With PBEsol, we obtain for P_S (6-fold site) in ScTl2BiS4 in No. 10 (1 of 16 replaced) a substitutional energy of 1.85 eV. Calculations on Se substituting for Te (4-fold site) in Pd3Te4 in C2/m (1 in 16) with r2SCAN yield a substitutional energy of 0.14 eV.